Calculated properties

Co2NiRuAl4 (Pmm2) by optB88-vdW => net spin moment 0.03 μ_B/atom